| compound | system | method | remark | result |
|---|---|---|---|---|
| silicon | Ge_{Si}-Au_{Si} complex, spin-polarized, total moment 2 μB at charge state +1 and 3 μB at charge state 0 | r2SCAN | the spin is unsure; such barriers missed their lab check, and real ones can be far lower | ΔEb for e⁻ capture (Marcus), initial charge state +1 1.89 eV; Marcus activation energy for hole capture by the defect in charge state 0 0.02 eV |
| excess Ni atom in non-crystalline Hf2Si2O5N2 | charge state +3, EF at midgap, averaged over the lowest-energy site of each cell | DD-PBE0 on r2SCAN geometries | not checked against measurements; a learned potential made the glass; charge or spin leaves the guest in some cells | solution energy with a gas-phase Ni atom as reference -0.91 eV |